Sb in Si(001) under +1% strain exposed to H at Δμ_H = −0.04 eV was studied in r²SCAN, where its surface energy equals 0.301 J/m², its mean surface stress equals 0.250 N/m, its distance to a phase boundary equals 0.14 eV and its segregation energy equals -1.09 eV.